r2SCAN predicts that BaMg5Sn2 (Immm, no. 71) has a resistivity at 300 K of a square wire 8 nm wide in r2SCAN of 110.7 μΩ cm.